Q: What does r2SCAN+rVV10 give for PhSH adsorbed on W(110), with half a layer of O in threefold hollows (2×1) (associative (non-dissociative) adsorption at 0.88 nm⁻²)?
A: The shortest bond from adsorbate S to surface W is 2.62 Å and the largest change in S-C bond length on adsorption is 0.021 Å.